Relaxed structures from a DFT study of these cases:
- cleavage on the (100) plane of BN (F-43m)
- the (100) surface of BN (F-43m)

They can include metastable forms, forms that only their symmetry keeps from distorting, and reference structures, such as a clean host or a free molecule. Many lattices were held, and may come from another functional. Learned potentials proposed many of the starting structures, and made any amorphous part.

A slab (10 B and 10 N atoms), relaxed in r2SCAN with the first 6 atoms held:
20
Lattice="2.5527 0 0 0 2.5527 0 0 0 29.6" pbc="T T F"
B 0 0 12.567
N 1.276 0 13.47
B 1.276 1.276 14.372
N 0 1.276 15.275
B 0 0 16.177
N 1.276 0 17.08
N 1.276 0 6.36
B 1.276 1.276 7.116
N 0 1.276 8.079
B 0 0 8.952
N 1.276 0 9.869
B 1.276 1.276 10.761
N 0 1.276 11.673
B 1.276 1.276 17.975
N 0 1.276 18.886
B 0 0 19.779
N 1.276 0 20.692
B 1.276 1.276 21.584
N 0 1.276 22.504
B 0 0 23.324

A slab (10 B and 10 N atoms, net moment 1.1 μB), relaxed in r2SCAN with the first 6 atoms held:
20
Lattice="2.5527 0 0 0 2.5527 0 0 0 29.6" pbc="T T F"
B 0 0 12.567
N 1.276 0 13.47
B 1.276 1.276 14.372
N 0 1.276 15.275
B 0 0 16.177
N 1.276 0 17.08
N 1.39 0 6.357
B 1.277 1.276 7.11
N 0.007 1.276 8.076
B 2.551 0 8.953
N 1.275 0 9.869
B 1.276 1.276 10.761
N 2.552 1.276 11.674
B 1.277 1.276 17.974
N 0.001 1.276 18.886
B 0.001 0 19.778
N 1.277 0 20.691
B 1.278 1.276 21.583
N 0.001 1.276 22.505
B 0.001 0 23.351

A slab (40 B and 40 N atoms, net moment 4.2 μB), relaxed in r2SCAN with the first 24 atoms held:
80
Lattice="5.1053 0 0 0 5.1053 0 0 0 29.6" pbc="T T F"
B 0 0 12.567
B 2.553 0 12.567
B 0 2.553 12.567
B 2.553 2.553 12.567
N 1.276 0 13.47
N 3.829 0 13.47
N 1.276 2.553 13.47
N 3.829 2.553 13.47
B 1.276 1.276 14.372
B 3.829 1.276 14.372
B 1.276 3.829 14.372
B 3.829 3.829 14.372
N 0 1.276 15.275
N 2.553 1.276 15.275
N 0 3.829 15.275
N 2.553 3.829 15.275
B 0 0 16.177
B 2.553 0 16.177
B 0 2.553 16.177
B 2.553 2.553 16.177
N 1.276 0 17.08
N 3.829 0 17.08
N 1.276 2.553 17.08
N 3.829 2.553 17.08
N 1.391 0 6.353
N 3.943 0 6.353
N 1.391 2.553 6.353
N 3.943 2.553 6.353
B 1.278 1.276 7.11
B 3.831 1.276 7.11
B 1.278 3.829 7.11
B 3.831 3.829 7.11
N 0.009 1.276 8.074
N 2.562 1.276 8.074
N 0.009 3.829 8.074
N 2.562 3.829 8.074
B 0 0 8.953
B 2.553 0 8.953
B 0 2.553 8.953
B 2.553 2.553 8.953
N 1.277 0 9.868
N 3.83 0 9.868
N 1.277 2.553 9.868
N 3.83 2.553 9.868
B 1.276 1.276 10.761
B 3.829 1.276 10.761
B 1.276 3.829 10.761
B 3.829 3.829 10.761
N 0 1.276 11.673
N 2.553 1.276 11.673
N 0 3.829 11.673
N 2.553 3.829 11.673
B 1.276 1.276 17.975
B 3.829 1.276 17.975
B 1.276 3.829 17.975
B 3.829 3.829 17.975
N 0 1.276 18.886
N 2.553 1.276 18.886
N 0 3.829 18.886
N 2.553 3.829 18.886
B 0 0 19.779
B 2.552 0 19.779
B 0 2.553 19.779
B 2.552 2.553 19.779
N 1.276 0 20.692
N 3.829 0 20.692
N 1.276 2.553 20.692
N 3.829 2.553 20.692
B 1.276 1.276 21.584
B 3.829 1.276 21.584
B 1.276 3.829 21.584
B 3.829 3.829 21.584
N 0 1.276 22.504
N 2.553 1.276 22.504
N 0 3.829 22.504
N 2.553 3.829 22.504
B 0 0 23.359
B 2.552 0 23.359
B 0 2.553 23.359
B 2.552 2.553 23.359

A slab (20 B and 20 N atoms, net moment 2.1 μB), relaxed in r2SCAN with the first 12 atoms held:
40
Lattice="2.5527 -2.5527 0 2.5527 2.5527 0 0 0 29.6" pbc="T T F"
B 0 0 12.567
B 2.553 0 12.567
N 1.276 0 13.47
N 3.829 0 13.47
B 1.276 -1.276 14.372
B 1.276 1.276 14.372
N 2.553 -1.276 15.275
N 2.553 1.276 15.275
B 0 0 16.177
B 2.553 0 16.177
N 1.276 0 17.08
N 3.829 0 17.08
N 1.393 0 6.354
N 3.946 0 6.354
B 1.279 -1.276 7.109
B 1.279 1.276 7.109
N 2.562 -1.276 8.074
N 2.562 1.276 8.074
B 0.001 0 8.953
B 2.553 0 8.953
N 1.277 0 9.869
N 3.83 0 9.869
B 1.276 -1.276 10.76
B 1.276 1.276 10.76
N 2.553 -1.276 11.673
N 2.553 1.276 11.673
B 1.276 -1.276 17.974
B 1.276 1.276 17.974
N 2.553 -1.276 18.887
N 2.553 1.276 18.887
B 0 0 19.779
B 2.552 0 19.779
N 1.276 0 20.692
N 3.829 0 20.692
B 1.276 -1.276 21.583
B 1.276 1.276 21.583
N 2.552 -1.276 22.504
N 2.552 1.276 22.504
B 2.552 -2.553 23.358
B 2.552 0 23.358

A slab (20 B and 20 N atoms), relaxed in r2SCAN with the first 10 atoms held:
40
Lattice="2.5527 -2.5527 0 2.5527 2.5527 0 0 0 30.5" pbc="T T F"
B 1.276 -1.276 13.47
B 1.276 1.276 13.47
N 2.553 -1.276 14.373
N 2.553 1.276 14.373
B 0 0 15.275
B 2.553 0 15.275
N 1.276 0 16.178
N 3.829 0 16.178
B 1.276 -1.276 17.08
B 1.276 1.276 17.08
B 1.276 1.276 6.742
N 2.567 -1.276 7.136
N 2.538 1.276 7.136
B 0 0 8.043
B 2.553 0 8.043
N 1.276 -0.014 8.957
N 3.829 0.014 8.957
B 1.276 -1.276 9.861
B 1.276 1.276 9.859
N 2.554 -1.276 10.762
N 2.551 1.276 10.762
B 0 0 11.665
B 2.553 0 11.665
N 1.276 -0.001 12.567
N 3.829 0 12.567
N 2.553 -1.276 17.983
N 2.552 1.276 17.983
B 0 0 18.885
B 2.553 0 18.885
N 1.276 -0.002 19.788
N 3.829 0.002 19.788
B 1.276 -1.276 20.691
B 1.276 1.276 20.689
N 2.566 -1.276 21.593
N 2.539 1.276 21.593
B 0 0 22.507
B 2.553 0 22.507
N 1.276 -0.015 23.414
N 3.829 0.015 23.414
B 1.276 -1.276 23.808

A slab (20 B and 20 N atoms, net moment 2.1 μB), relaxed in r2SCAN with the first 12 atoms held:
40
Lattice="0 2.5527 0 -5.1053 0 0 0 0 29.6" pbc="T T F"
B -2.553 0 12.567
B 0 0 12.567
N -3.829 0 13.47
N -1.276 0 13.47
B -3.829 1.276 14.372
B -1.276 1.276 14.372
N -2.553 1.276 15.275
N 0 1.276 15.275
B -2.553 0 16.177
B 0 0 16.177
N -3.829 0 17.08
N -1.276 0 17.08
N -3.712 0 6.354
N -1.159 0 6.354
B -3.826 1.276 7.109
B -1.273 1.276 7.109
N -5.095 1.276 8.074
N -2.543 1.276 8.074
B -5.104 0 8.953
B -2.552 0 8.953
N -3.828 0 9.869
N -1.275 0 9.869
B -3.829 1.276 10.76
B -1.276 1.276 10.76
N -2.552 1.276 11.673
N 0 1.276 11.673
B -3.829 1.276 17.974
B -1.276 1.276 17.974
N -2.553 1.276 18.887
N 0 1.276 18.887
B -2.553 0 19.779
B 0 0 19.779
N -3.829 0 20.692
N -1.277 0 20.692
B -3.829 1.276 21.583
B -1.277 1.276 21.583
N -2.553 1.276 22.504
N 0 1.276 22.504
B -2.553 0 23.359
B -0.001 0 23.359

A slab (20 B and 20 N atoms), relaxed in r2SCAN with the first 12 atoms held:
40
Lattice="0 2.5527 0 -5.1053 0 0 0 0 29.6" pbc="T T F"
B -2.553 2.552 12.567
B 0 2.552 12.567
N -3.829 2.552 13.47
N -1.276 2.552 13.47
B -3.829 1.276 14.372
B -1.276 1.276 14.372
N -2.553 1.276 15.275
N 0 1.276 15.275
B -2.553 2.552 16.177
B 0 2.552 16.177
N -3.829 2.552 17.08
N -1.276 2.552 17.08
N -4.401 2.552 6.402
N -0.703 2.552 6.401
B -3.964 1.276 7.132
B -1.141 1.276 7.131
N -2.553 1.276 7.909
N 0 1.276 8.215
B -2.553 2.552 8.87
B 0 2.552 9.038
N -3.798 2.552 9.869
N -1.307 2.552 9.869
B -3.806 1.276 10.761
B -1.299 1.276 10.761
N -2.553 1.276 11.684
N 0 1.276 11.663
B -3.829 1.276 17.977
B -1.277 1.276 17.972
N -2.544 1.276 18.886
N -0.008 1.276 18.886
B -2.541 2.552 19.778
B -0.012 2.552 19.777
N -3.829 2.552 20.658
N -1.276 2.552 20.724
B -3.829 1.276 21.556
B -1.277 1.276 21.646
N -2.534 1.276 22.544
N -0.019 1.276 22.545
B -4.644 2.552 23.187
B -3.015 2.552 23.186

A slab (20 B and 20 N atoms, net moment 1.7 μB), relaxed in r2SCAN with the first 12 atoms held:
40
Lattice="0 2.5527 0 -5.1053 0 0 0 0 29.6" pbc="T T F"
B -2.553 2.552 12.567
B 0 2.552 12.567
N -3.829 2.552 13.47
N -1.276 2.552 13.47
B -3.829 1.276 14.372
B -1.276 1.276 14.372
N -2.553 1.276 15.275
N 0 1.276 15.275
B -2.553 2.552 16.177
B 0 2.552 16.177
N -3.829 2.552 17.08
N -1.276 2.552 17.08
N -4.404 2.552 6.386
N -0.702 2.552 6.386
B -3.968 1.276 7.125
B -1.138 1.276 7.125
N -2.553 1.276 7.9
N 0 1.276 8.211
B -2.553 2.552 8.87
B 0 2.552 9.036
N -3.798 2.552 9.868
N -1.308 2.552 9.868
B -3.806 1.276 10.76
B -1.3 1.276 10.76
N -2.553 1.276 11.684
N 0 1.276 11.662
B -3.829 1.276 17.977
B -1.276 1.276 17.972
N -2.545 1.276 18.887
N -0.007 1.276 18.887
B -2.538 2.552 19.779
B -0.014 2.552 19.779
N -3.829 2.552 20.663
N -1.276 2.552 20.722
B -3.829 1.276 21.543
B -1.276 1.276 21.645
N -2.544 1.276 22.527
N -0.008 1.276 22.526
B -4.646 2.552 23.207
B -3.011 2.552 23.207

A slab (40 B and 40 N atoms), relaxed in r2SCAN with the first 20 atoms held:
80
Lattice="5.1053 0 0 0 5.1053 0 0 0 30.5" pbc="T T F"
B 1.276 1.277 13.47
B 3.829 1.277 13.47
B 1.276 3.829 13.47
B 3.829 3.829 13.47
N 0 1.277 14.372
N 2.552 1.277 14.372
N 0 3.829 14.372
N 2.552 3.829 14.372
B 0 0 15.275
B 2.552 0 15.275
B 0 2.553 15.275
B 2.552 2.553 15.275
N 1.276 0 16.177
N 3.829 0 16.177
N 1.276 2.553 16.177
N 3.829 2.553 16.177
B 1.276 1.277 17.08
B 3.829 1.277 17.08
B 1.276 3.829 17.08
B 3.829 3.829 17.08
N 4.828 0.001 6.704
B 4.03 1.278 6.655
N 4.828 2.554 6.704
B 4.031 3.83 6.655
N 2.705 1.278 7.152
N 2.705 3.83 7.153
B 2.499 0.001 7.896
B 2.5 2.554 7.897
B 5.05 0.001 8.132
B 5.05 2.554 8.132
N 1.246 0.001 8.886
N 1.246 2.554 8.886
N 3.844 0.001 9.016
N 3.843 2.554 9.016
B 1.265 1.278 9.838
B 1.266 3.83 9.838
B 3.831 1.277 9.887
B 3.832 3.83 9.887
N 0.013 1.277 10.773
N 2.536 1.277 10.751
N 0.013 3.83 10.773
N 2.537 3.83 10.751
B 0.009 0.001 11.669
B 2.542 0.001 11.66
B 0.009 2.554 11.669
B 2.542 2.553 11.66
N 1.278 0 12.573
N 3.827 0 12.562
N 1.277 2.553 12.573
N 3.827 2.553 12.562
N 0 1.275 17.988
N 2.552 1.275 17.988
N 0 3.831 17.977
N 2.552 3.831 17.977
B 0 2.562 18.88
B 2.553 2.562 18.88
B 0 5.095 18.889
B 2.553 5.095 18.889
N 1.277 2.566 19.776
N 3.829 2.566 19.776
N 1.277 5.09 19.798
N 3.829 5.09 19.798
B 1.277 1.28 20.663
B 3.829 1.279 20.663
B 1.277 3.819 20.711
B 3.83 3.819 20.711
N 0 1.291 21.534
N 2.553 1.292 21.533
N 0.001 3.799 21.664
N 2.553 3.799 21.664
B 0.001 2.498 22.418
B 2.553 2.498 22.417
B 0.001 5.053 22.653
B 2.553 5.053 22.653
N 1.277 0.153 23.397
N 3.83 0.153 23.397
N 0 2.276 23.846
N 2.553 2.276 23.845
B 1.277 1.479 23.894
B 3.83 1.478 23.895
